K<sub>4</sub>Ca<sub>2</sub>As<sub>2</sub>Te (I4/mmm) was studied in HSE06 hybrid DFT, where its calculated smallest direct gap equals 2.27 eV.
In experiments on CO2 (Pa-3), the density is 1530 kg/m³ (solid, 194 K). Within DFT (PBEsol), CO2 (Pa-3) is found to have a crystallographic density D<sub>x</sub> of 1.50 g/cm3.
Within r2SCAN+U, NiMnTc<sub>2</sub>O<sub>6</sub> (R3) is found to have a crystallographic density D<sub>x</sub> of 6.17 g/cm3 and an energy above the lowest-energy combination of other phases of 13 meV atom⁻¹.
Within r2SCAN meta-GGA, MnCoGa (P3m1) is found to have a maximum local moment m<sub>max</sub> of 3.29 μB, a J<sub>s</sub> of 0.33 T, a magnitude of the spin polarization at the Fermi level of 62 % and an energy change from FM to the most stable non-FM ordering of -17 meV per magnetic atom.
LuU<sub>2</sub>SbO<sub>4</sub> (P4/mmm) was studied in r2SCAN meta-GGA, where its net magnetic moment μ equals 0.0 Bohr magnetons per atom.
Within r2SCAN meta-GGA, TiOsSi (Ima2) is found to have a crystallographic density D<sub>x</sub> of 10.35 g/cm3, an energy above the lowest-energy combination of other phases of -106 meV atom⁻¹, an E<sub>coh</sub> of 6.66 eV/atom and an electronic density of states at the Fermi level N(E<sub>F</sub>) of 0.28 per eV per atom.
half-Heusler CePdBi was studied in r2SCAN meta-GGA, where its maximum local moment m<sub>max</sub> equals 0.99 μB, its J<sub>s</sub> equals 0.00 T and its energy change from FM to the most stable non-FM ordering equals -1 meV per magnetic atom.
Within r2SCAN meta-GGA, Al3AsP2 (P42/mmc) is found to have a ΔE<sub>f</sub> of -0.5 eV/atom.